gaseous CoCp(CO)(thf), name: carbonyl(cyclopentadienyl)(tetrahydrofuran)cobalt
functional: ωB97X-D3(BJ)
remark: a ground state's spin is unsure
min. Co-C distance (centre to ligand): 1.812 Å
maximum Co–C distance (central atom to ligand): 2.273 Å
centre-to-ligand Co–O distance: 2.171 Å
C–Co–Cp(centroid) angle: 129 deg
carbon–cobalt–oxygen angle: 101 deg
Cp–Co–O bond angle: 129 deg

gaseous CoCp(CO)(SMe2), name: carbonyl(cyclopentadienyl)(dimethyl sulfide)cobalt
functional: ωB97X-D3(BJ)
remark: a ground state's spin is unsure
min. Co-C distance (centre to ligand): 1.725 Å
maximum Co–C distance (central atom to ligand): 2.108 Å
distance between Co and S: 2.160 Å
C–Co–Cp(centroid) angle: 137 deg
carbon–cobalt–sulfur angle: 94 deg
Cp–Co–S bond angle: 129 deg